Computed values

| Compound | Space group | Theory | Bulk modulus [GPa] |
|---|---|---|---|
| TiTaSe4 | P2/m | r2SCAN+D4 | 37 |